{"formula": "4H-SiC", "sg": "P63mc", "case": "vanadium-on-Si substitution paired with a Sc-on-Si substitution, kk configuration on Si sites, total magnetic moment 1 μ_B for q = +1 and 0 μ_B for q = 0, metastable configuration for q = 0", "xc": "HSE06 + one-dimensional multiphonon theory", "remark": "the carrier changes its orbital on the way; such values missed their lab check badly, and real capture can be far faster", "hole trapping cross-section at 300 K, direct multiphonon mechanism, trap charge 0 before capture [cm²]": 1.9e-15, "hole trapping cross-section at 150 K, direct multiphonon mechanism, trap charge 0 before capture [cm²]": 2.1e-15, "hole trapping cross-section at 450 K, direct multiphonon mechanism, trap charge 0 before capture [cm²]": 1.9e-15, "direct multiphonon rate coefficient for hole capture at T = 300 K into the defect with initial charge q = 0 [cm³/s]": 1.7e-08, "apparent activation energy Eσ for hole capture at charge 0, from the cross-section near 300 K [eV]": 0.00}
{"formula": "HfO2", "sg": "Pca21", "case": "Si on Hf's site, net spin 1 μB at charge -1 and 0 μB at charge -2", "xc": "HISS + one-dimensional multiphonon theory with HSE06 coupling", "remark": "such values missed their lab check badly, and real capture can be far faster", "electron-capture cross section of the -1 charge state at 300 K, direct multiphonon process [cm²]": 5.6e-17}
{"formula": "hexagonal La2O3", "case": "Ge_La, spin-polarized, total moment 1 μB at charge state 0 and 0 μB at charge state -1, not the lowest-energy structure but a metastable one at charge state -1", "xc": "DD-r²SCAN + one-dimensional multiphonon theory with HSE06 coupling", "remark": "one charge is never the lowest (negative U); one vibration describes it poorly; the host also self-traps holes; other routes probably dominate; such values missed their lab check badly, and real capture can be far faster", "hole trapping cross-section at 300 K, direct multiphonon mechanism, trap charge -1 before capture [cm²]": 3.4e-22}
{"formula": "wurtzite GaN", "sg": "P63mc", "case": "O on N's site next to interstitial H, net spin 0 μB at charge +2 and 1 μB at charge +1, in a metastable form at charge +2", "xc": "r²SCAN + one-dimensional multiphonon theory with HSE06 coupling", "remark": "one charge is never the lowest (negative U); the pair isn't bound at some charges; from an extrapolated curve; such values missed their lab check badly, and real capture can be far faster", "electron-capture cross section of the +2 charge state at 300 K, direct multiphonon process [cm²]": 5.3e-15}
{"formula": "zinc blende GaSb", "case": "O_Sb, overall spin moment 0 μB when the defect charge is +1, 1 μB when it is 0", "xc": "HSE06 + one-dimensional multiphonon theory", "remark": "one charge is never the lowest (negative U); one vibration describes it poorly; from an extrapolated curve; such values missed their lab check badly, and real capture can be far faster", "hole trapping cross-section at 300 K, direct multiphonon mechanism, trap charge 0 before capture [cm²]": 2.9e-15, "hole trapping cross-section at 150 K, direct multiphonon mechanism, trap charge 0 before capture [cm²]": 3.1e-15, "hole trapping cross-section at 450 K, direct multiphonon mechanism, trap charge 0 before capture [cm²]": 2.4e-15, "direct multiphonon rate coefficient for hole capture at T = 300 K into the defect with initial charge q = 0 [cm³/s]": 5.1e-08, "apparent activation energy Eσ for hole capture at charge 0, from the cross-section near 300 K [eV]": -0.01}
{"formula": "wurtzite AlN", "sg": "P63mc", "case": "(H_i + Ca_Al) complex, overall spin moment 1 μB when the defect charge is +1, 0 μB when it is 0", "xc": "DD-r²SCAN + one-dimensional multiphonon theory with HSE06 coupling", "remark": "from an extrapolated curve; such values missed their lab check badly, and real capture can be far faster", "hole trapping cross-section at 300 K, direct multiphonon mechanism, trap charge 0 before capture [cm²]": 1.1e-14}
{"formula": "zinc blende GaAs", "case": "(H_i + O_As) complex, overall spin moment 0 μB when the defect charge is +2, 1 μB when it is +1", "xc": "HISS + one-dimensional multiphonon theory with HSE06 coupling", "remark": "one charge is never the lowest (negative U); one vibration describes it poorly; such values missed their lab check badly, and real capture can be far faster", "hole trapping cross-section at 300 K, direct multiphonon mechanism, trap charge +1 before capture [cm²]": 8.5e-16}
{"formula": "α-alumina", "sg": "R3̄c, no. 167", "case": "substitutional Bi on the Al site, total magnetization (μB): 0 for q = +2, 1 for q = +1", "xc": "r²SCAN + one-dimensional multiphonon theory with HSE06 coupling", "remark": "depends on where the coupling is taken; such values missed their lab check badly, and real capture can be far faster", "hole trapping cross-section at 300 K, direct multiphonon mechanism, trap charge +1 before capture [cm²]": 1.7e-18}
{"formula": "zinc blende GaP", "sg": "F-43m", "case": "Pd_Ga, overall spin moment 3 μB when the defect charge is 0, 2 μB when it is -1", "xc": "HSE06 + one-dimensional multiphonon theory", "remark": "the spin is unsure; from an extrapolated curve; other routes probably dominate; such values missed their lab check badly, and real capture can be far faster", "hole trapping cross-section at 300 K, direct multiphonon mechanism, trap charge -1 before capture [cm²]": 1.1e-18, "hole trapping cross-section at 150 K, direct multiphonon mechanism, trap charge -1 before capture [cm²]": 1.9e-20, "hole trapping cross-section at 450 K, direct multiphonon mechanism, trap charge -1 before capture [cm²]": 1.5e-17, "direct multiphonon rate coefficient for hole capture at T = 300 K into the defect with initial charge q = -1 [cm³/s]": 1.6e-11, "apparent activation energy Eσ for hole capture at charge -1, from the cross-section near 300 K [eV]": 0.17}
{"formula": "rutile TiO2", "sg": "P42/mnm", "case": "Co on Ti's site, net spin 1 μB at charge 0 and 2 μB at charge -1, in a metastable form at charge -1", "xc": "r²SCAN + one-dimensional multiphonon theory with HSE06 coupling", "remark": "the same atoms are lower as another defect; a lower electronic state was found; depends on the cell's size; the host also self-traps holes; other routes probably dominate; depends on where the coupling is taken; such values missed their lab check badly, and real capture can be far faster", "hole trapping cross-section at 300 K, direct multiphonon mechanism, trap charge -1 before capture [cm²]": 5.3e-19}
{"formula": "rock salt MgO", "case": "V_Mg, overall spin moment 3 μB when the defect charge is +1, 2 μB when it is 0", "xc": "r²SCAN + one-dimensional multiphonon theory with HSE06 coupling", "remark": "one charge would lose its carrier to a band; depends on the cell's size; such values missed their lab check badly, and real capture can be far faster", "hole trapping cross-section at 300 K, direct multiphonon mechanism, trap charge 0 before capture [cm²]": 1.5e-18}
{"formula": "diamond cubic Si", "sg": "Fd-3m", "case": "(Ga_Si + Au_Si) complex, overall spin moment 2 μB when the defect charge is 0, 1 μB when it is -1", "xc": "DD-r²SCAN + one-dimensional multiphonon theory with HSE06 coupling", "remark": "the spin is unsure; from an extrapolated curve; other routes probably dominate; such values missed their lab check badly, and real capture can be far faster", "electron-capture cross section of the 0 charge state at 300 K, direct multiphonon process [cm²]": 9.3e-20, "hole trapping cross-section at 300 K, direct multiphonon mechanism, trap charge -1 before capture [cm²]": 3e-22}
{"formula": "wurtzite ZnO", "sg": "P63mc", "case": "N on O's site next to interstitial H, net spin 1 μB at charge +1 and 0 μB at charge 0, in a metastable form at charge +1", "xc": "HSE06 + one-dimensional multiphonon theory", "remark": "other routes probably dominate; such values missed their lab check badly, and real capture can be far faster", "electron-capture cross section of the +1 charge state at 300 K, direct multiphonon process [cm²]": 3.9e-23, "electron-capture cross section of the +1 charge state at 150 K, direct multiphonon process [cm²]": 2e-24, "electron-capture cross section of the +1 charge state at 450 K, direct multiphonon process [cm²]": 4.6e-22, "Cn (300 K, direct multiphonon capture, defect charge q = +1 before capture) [cm³/s]": 9.1e-16, "thermal activation energy of σn near 300 K, electron capture at q = +1 [eV]": 0.15}
{"formula": "ordered Hf0.5Zr0.5O2", "sg": "Pc", "case": "(V_O + Sc_Hf) complex, O site, 2 Hf + 2 Zr neighbours at a mean 2.19 Å, net moment 1 μB at charge 0 and 0 μB at charge -1, metastable form at charge 0", "xc": "r²SCAN + one-dimensional multiphonon theory with HSE06 coupling", "remark": "such values missed their lab check badly, and real capture can be far faster", "electron-capture cross section of the 0 charge state at 300 K, direct multiphonon process [cm²]": 2.4e-16}
{"formula": "rhombohedral AlLaO3", "sg": "R-3c", "case": "Sn_Al, overall spin moment 1 μB when the defect charge is 0, 0 μB when it is -1", "xc": "DD-r²SCAN + one-dimensional multiphonon theory with HSE06 coupling", "remark": "one charge is never the lowest (negative U); from an extrapolated curve; such values missed their lab check badly, and real capture can be far faster", "electron-capture cross section of the 0 charge state at 300 K, direct multiphonon process [cm²]": 4.7e-15}
{"formula": "InGaZnO4", "sg": "P2/m", "case": "Sn on Ga's site next to a vacancy of In, with its cations ordered, on the In site with 6 O neighbours at a mean 2.19 Å, net spin 1 μB at charge -1 and 0 μB at charge -2", "xc": "DD-r²SCAN + one-dimensional multiphonon theory with HSE06 coupling", "remark": "the same atoms are lower as another defect; such values missed their lab check badly, and real capture can be far faster", "electron-capture cross section of the -1 charge state at 300 K, direct multiphonon process [cm²]": 4.1e-19}
{"formula": "beta-Ga2O3", "case": "S_O, O site, CN = 3 (Ga), d_avg = 1.91 Å, M = 0 μB (q = +2), 1 μB (q = +1)", "xc": "HSE06 + one-dimensional multiphonon theory", "remark": "a lower electronic state was found; one charge is never the lowest (negative U); one vibration describes it poorly; from an extrapolated curve; other routes probably dominate; such values missed their lab check badly, and real capture can be far faster", "electron-capture cross section of the +2 charge state at 300 K, direct multiphonon process [cm²]": 7.4e-15, "electron-capture cross section of the +2 charge state at 150 K, direct multiphonon process [cm²]": 1.4e-14, "electron-capture cross section of the +2 charge state at 450 K, direct multiphonon process [cm²]": 5e-15, "Cn (300 K, direct multiphonon capture, defect charge q = +2 before capture) [cm³/s]": 1.7e-07, "thermal activation energy of σn near 300 K, electron capture at q = +2 [eV]": -0.02}
{"formula": "rutile SnO2", "case": "Mn_Sn, overall spin moment 4 μB when the defect charge is +1, 3 μB when it is 0", "xc": "HISS + one-dimensional multiphonon theory with HSE06 coupling", "remark": "near or past the s-wave limit, so it only shows fast capture; such values missed their lab check badly, and real capture can be far faster", "hole trapping cross-section at 300 K, direct multiphonon mechanism, trap charge 0 before capture [cm²]": 5.8e-14}
{"formula": "alpha-quartz SiO2", "sg": "P3221", "case": "(H_i + S_O) complex, spin-polarized, total moment 1 μB at charge state 0 and 0 μB at charge state -1, not the lowest-energy structure but a metastable one at charge state 0", "xc": "r²SCAN + one-dimensional multiphonon theory with HSE06 coupling", "remark": "one charge is never the lowest (negative U); such values missed their lab check badly, and real capture can be far faster", "electron-capture cross section of the 0 charge state at 300 K, direct multiphonon process [cm²]": 3.3e-23}
{"formula": "zinc blende Si0.5Ge0.5", "case": "(V_Ge + V_Ge) complex, ordered alloy, total magnetic moment 1 μB for q = -1 and 0 μB for q = -2", "xc": "r²SCAN + one-dimensional multiphonon theory with HSE06 coupling", "remark": "the same atoms are lower as another defect; from an extrapolated curve; such values missed their lab check badly, and real capture can be far faster", "electron-capture cross section of the -1 charge state at 300 K, direct multiphonon process [cm²]": 4.9e-17}
{"formula": "β-Si3N4", "sg": "P63/m", "case": "O on N's site next to interstitial H, on the N site with 3 Si neighbours at a mean 1.74 Å, net spin 1 μB at charge -1 and 0 μB at charge -2, in a metastable form at charge -1", "xc": "r²SCAN + one-dimensional multiphonon theory with HSE06 coupling", "remark": "one charge is never the lowest (negative U); it has rearranged away from the named sites; the pair isn't bound at some charges; one vibration describes it poorly; such values missed their lab check badly, and real capture can be far faster", "electron-capture cross section of the -1 charge state at 300 K, direct multiphonon process [cm²]": 1.7e-17}
{"formula": "bixbyite In2O3", "sg": "Ia-3", "case": "Au on In's site, on the In site with 6 O neighbours at a mean 2.18 Å, net spin 1 μB at charge +1 and 0 μB at charge 0, in a metastable form at charge 0", "xc": "DD-r²SCAN + one-dimensional multiphonon theory with HSE06 coupling", "remark": "one charge is never the lowest (negative U); the host also self-traps holes; from an extrapolated curve; such values missed their lab check badly, and real capture can be far faster", "hole trapping cross-section at 300 K, direct multiphonon mechanism, trap charge 0 before capture [cm²]": 6.6e-18}
{"formula": "tetragonal TiSrO3", "sg": "I4/mcm", "case": "V_Sr, overall spin moment 1 μB when the defect charge is -1, 0 μB when it is -2", "xc": "DD-r²SCAN + one-dimensional multiphonon theory with HSE06 coupling", "remark": "one charge is never the lowest (negative U); depends on the cell's size; may include a distortion of the host itself; such values missed their lab check badly, and real capture can be far faster", "electron-capture cross section of the -1 charge state at 300 K, direct multiphonon process [cm²]": 2.6e-23}
{"formula": "zircon-type HfSiO4", "case": "Zn_Hf, overall spin moment 1 μB when the defect charge is +1, 0 μB when it is 0", "xc": "DD-r²SCAN + one-dimensional multiphonon theory with HSE06 coupling", "remark": "the same atoms are lower as another defect; from an extrapolated curve; near or past the s-wave limit, so it only shows fast capture; such values missed their lab check badly, and real capture can be far faster", "hole trapping cross-section at 300 K, direct multiphonon mechanism, trap charge 0 before capture [cm²]": 9.5e-14}